Simulation summary

* Cu native-oxide surrogate, Cu2O(100) with 5.6 bridging OH per square nanometer, tetrakis(dimethylamido)hafnium adsorbed on a full inhibitor layer of acetic acid (bound by AcOH + OH* → C2H3O2* + H2O; 5.6 per nm²), less one molecule per cell,, 1.43 nm² surface unit cell: r2SCAN+rVV10 (remark: not checked against measurements) E_ads of the molecule (negative = bound) -0.96 eV
* clean TiN(100), SiH3(NSi2H6) adsorbed on a full inhibitor layer of aniline (bound by aniline → C6H6N* + ½ H2; 4.5 per nm²), less one molecule per cell,, 1.78 nm² surface unit cell: optB88-vdW//r2SCAN+rVV10 (remark: not checked against measurements) E_ads of the molecule (negative = bound) -1.13 eV
* OH-terminated amorphous InGaZnO4 (6.9 OH nm⁻²), tricarbonyl(2,3-dimethylbutadiene)ruthenium adsorbed, 1.16 nm² surface unit cell: ωB97M-V//r2SCAN+rVV10 (remark: not checked against measurements; one patch of a glass that a learned potential made; the slab has a lower form) E_ads of the molecule (negative = bound) -0.93 eV
* hydroxylated ZrO2(-111) in the monoclinic phase, with 4.5 bridging OH/nm², H2O adsorbed on a full inhibitor layer of ethanol (bound by EtOH + OH* → C2H5O* + H2O; 4.5 per nm²), 1.33 nm² surface unit cell: ωB97M-V//r2SCAN+rVV10 (remark: r2SCAN+rVV10 missed its lab check on layers' densities and losses) E_ads of the molecule (negative = bound) -1.23 eV
* β-Si3N4(0001) surface terminated with 6.0 Si-H and 6.0 NH groups per nm², tricarbonyl(2,3-dimethylbutadiene)ruthenium adsorbed, 1.50 nm² surface unit cell: r2SCAN+rVV10 (remark: not checked against measurements) E_ads of the molecule (negative = bound) -0.63 eV
* Ru(0001), with a full layer of H in fcc hollows, MoOCl4 adsorbed, 1.01 nm² cell: RPBE//r2SCAN+rVV10 (remark: not checked against measurements; crowded by its periodic images; the adsorbed molecule is an ion) E_ads of the molecule (negative = bound) 0.27 eV
* clean Cu(111), HfCl4 adsorbed on a full inhibitor layer of phenol (bound by phenol → C6H5O* + ½ H2; 4.7 per nm²), 1.48 nm² surface unit cell: optB88-vdW//r2SCAN+rVV10 (remark: not checked against measurements) E_ads of the molecule (negative = bound) -0.52 eV
* W native oxide, modeled as a-WO3 with 4.1 OH/nm², bis(ethylcyclopentadienyl)ruthenium adsorbed on a full inhibitor layer of 3-hexyne (bound by hexyne + H* → C6H11*; 2.7 per nm²), 1.46 nm² surface unit cell: optB88-vdW//r2SCAN+rVV10 (remark: not checked against measurements; one patch of a glass that a learned potential made) E_ads of the molecule (negative = bound) -1.08 eV
* dimerized (100) face of Si0.5Ge0.5 (2×1 reconstruction, every dimer atom singly Cl-terminated), Si3H8 adsorbed, 1.22 nm² surface unit cell: rev-vdW-DF2//r2SCAN+rVV10 (remark: not checked against measurements; one random arrangement of the alloy) E_ads of the molecule (negative = bound) -0.32 eV
* bare W(110), H2 adsorbed on a full inhibitor layer of (dimethylamino)trimethylsilane (bound by SiMe3(NMe2) → SiC5H14N* + ½ H2; 2.0 per nm²), 1.48 nm² cell: rev-vdW-DF2//r2SCAN+rVV10 (remark: r2SCAN+rVV10 missed its lab check on layers' densities and losses) E_ads of the molecule (negative = bound) -0.05 eV
* amorphous SiO2 with 4.1 OH per nm², bis(N,N'-diisopropylacetamidinato)manganese adsorbed on a full inhibitor layer of (dimethylamino)trimethylsilane (bound by SiMe3(NMe2) + H* → SiC3H9* + C2H7N; 2.8 per nm²), 1.45 nm² cell: optB88-vdW//r2SCAN+rVV10 (remark: not checked against measurements; one patch of a glass that a learned potential made; the slab has a lower form) E_ads of the molecule (negative = bound) -1.29 eV
* clean Pt(111), tetrakis(dimethylamido)hafnium adsorbed on a full inhibitor layer of pyridine (bound by pyridine → C5H4N* + ½ H2; 4.2 per nm²), less one molecule per cell,, 1.67 nm² surface unit cell: rev-vdW-DF2//r2SCAN+rVV10 (remark: not checked against measurements) E_ads of the molecule (negative = bound) -0.67 eV
* Mo(110)-(2×1)-O (0.5 ML, threefold hollow sites), tricarbonyl(trimethylenemethane)ruthenium adsorbed on a full inhibitor layer of aniline (bound by aniline → C6H6N* + ½ H2; 3.9 per nm²), 1.82 nm² surface unit cell: rev-vdW-DF2//r2SCAN+rVV10 (remark: not checked against measurements) E_ads of the molecule (negative = bound) -0.37 eV
* fluorine-functionalized amorphous Al2O3 at a coverage of 7.2 F/nm², bis(ethylbenzene)molybdenum adsorbed, 2.22 nm² surface unit cell: r2SCAN+rVV10 (remark: not checked against measurements; a structure isn't fully relaxed; one patch of a glass that a learned potential made; the slab has a lower form) E_ads of the molecule (negative = bound) -1.30 eV
* hydroxylated (-111) surface of monoclinic HfO2 with terminal and bridging OH coverages of 2.3 and 2.3 nm⁻², respectively, MoO2Cl2 adsorbed on a full inhibitor layer of (dimethylamino)trimethylsilane (bound by SiMe3(NMe2) + H* → SiC3H9* + C2H7N; 3.1 per nm²), less one molecule per cell,, 1.31 nm² surface unit cell: ωB97M-V//r2SCAN+rVV10 (remark: not checked against measurements; the reference layer relaxed to a lower form) E_ads of the molecule (negative = bound) -2.09 eV
* adsorbate-free (111) surface of CoSi2 whose outermost trilayer is Si-Co-Si, MoCl5 adsorbed on a full inhibitor layer of butanethiol (bound by BuSH → C4H9S* + H*; 3.6 per nm²), 1.10 nm² surface unit cell: r2SCAN+rVV10 (remark: not checked against measurements; the adsorbed precursor is ionized, so this holds only at about one per cell) E_ads of the molecule (negative = bound) -1.80 eV
* hydroxylated wurtzite ZnO(0001) (5.6 bridging OH/nm²), MoO2Cl2 adsorbed on a full inhibitor layer of (dimethylamino)trimethylsilane (bound by SiMe3(NMe2) + H* → SiC3H9* + C2H7N; 2.8 per nm²), 1.44 nm² surface unit cell: HSE06-D3(BJ)//r2SCAN+rVV10 (remark: not checked against measurements; the polar slab has an unscreened field) E_ads of the molecule (negative = bound) -0.37 eV
* clean Ir(111), MoO2Cl2 adsorbed on a full inhibitor layer of aniline (bound by aniline → aniline*; 1.3 per nm²), less one molecule per cell,, 1.59 nm² surface unit cell: r2SCAN+rVV10 (remark: not checked against measurements; a better pose may have been missed) E_ads of the molecule (negative = bound) -2.65 eV
* native cobalt oxide, modelled as wurtzite CoO(0001) with 5.7 bridging OH/nm², tricarbonyl(trimethylenemethane)ruthenium adsorbed on a full inhibitor layer of aniline (bound by aniline + OH* → C6H6N* + H2O; 3.6 per nm²), 1.40 nm² surface unit cell: HSE06-D3(BJ)//r2SCAN+rVV10 (remark: not checked against measurements) E_ads of the molecule (negative = bound) -0.68 eV
* disordered RuO2 layer on Ru(0001), with 3.8 OH per nm² (a model of ruthenium's native oxide), carrying the product of O-H* + Ru(tmm)(CO)3 → O-Ru(CO)3(tmm·H)*, H2 adsorbed, 1.57 nm² cell: rev-vdW-DF2//r2SCAN+rVV10 (remark: not checked against measurements; its electronic state is in doubt; one patch of a glass that a learned potential made; the reference surface relaxed to a lower form) E_ads of the molecule (negative = bound) -0.09 eV
* amorphous TiO2 with 4.1 OH per nm², carrying the product of O-H* + Ru(acac)3 → O-Ru(acac)2* + Hacac, H2 adsorbed, 1.46 nm² surface unit cell: rev-vdW-DF2//r2SCAN+rVV10 (remark: not checked against measurements; one patch of a glass that a learned potential made; the precursor's own reaction is doubtful) E_ads of the molecule (negative = bound) -0.10 eV
* clean Co(0001), tris(acetylacetonato)ruthenium adsorbed, 1.47 nm² surface unit cell: r2SCAN+rVV10 (remark: crowded by its periodic images; the adsorbed molecule has a nearly broken bond) E_ads of the molecule (negative = bound) -2.82 eV
* Si(100)-(2×1):Cl with one Cl per dimer atom, methoxo(methyl)bis(methylcyclopentadienyl)hafnium adsorbed, 1.18 nm² surface unit cell: rev-vdW-DF2//r2SCAN+rVV10 (remark: not checked against measurements) E_ads of the molecule (negative = bound) -0.57 eV
* clean C54-TiSi2(001), MoO2Cl2 adsorbed on a full inhibitor layer of bis(dimethylamino)dimethylsilane (bound by SiMe2(NMe2)2 → SiC4H12N* + C2H6N*; 1.3 per nm²), less one molecule per cell,, 1.57 nm² surface unit cell: rev-vdW-DF2//r2SCAN+rVV10 (remark: not checked against measurements; its electronic state is in doubt; the slab has a lower form) E_ads of the molecule (negative = bound) -4.73 eV